DFT results

HSE06 run on V₃B₂ (space group P4/mbm, No. 127), scandium dopant on a vanadium site (Sc_V) (12-fold site), 1 of 18 replaced finished: N(E) within ~0.4 eV of EF = 0.333 states/eV per atom
SCAN+rVV10 run on CaLa₂Ru (space group C2/m, No. 12) finished: N(E) within ~0.4 eV of EF = 0.786 states/eV per atom
LDA run on Ti2V2N (space group P4/mmm) finished: N(E) within ~0.4 eV of EF = 0.954 states/eV per atom
PBEsol run on Zr₂V₃Al (space group R3̄m, No. 166), molybdenum dopant on a zirconium site (Mo_Zr), 12.5% Mo doping finished: N(E) within ~0.4 eV of EF = 1.377 states/eV per atom